Compound	Case	Theory	Remark	O 1s core-level shift (CLS) from the mean O binding energy in the pristine film [eV]
underdense amorphous InGaZnO4 of density 4.75 g/cm³	O atom (neighbours Ga at 1.83 Å (which has 4 O), Zn at 2.03 Å (4 O), In at 2.08 Å (4 O); 2.61 Å from the defect) at interstitial H (charge -1; as H on metal; nearest metals Zn at 1.7 Å, In at 2.1 Å, Zn at 2.9 Å, In at 2.9 Å and Ga at 3.3 Å)	r2SCAN ΔSCF	not checked against measurements; a learned potential made the glass; usually not the lowest form at this charge; without the cell's charged background, about 0.2 eV higher per unit of positive charge	-0.57